Q: What does r2SCAN+rVV10 give for magnesium orthosilicate in #70 (remark: doubtful: it includes the strain energy of another functional's geometry)?
A: The energy relative to the Fd-3m phase is 59.58 meV atom⁻¹.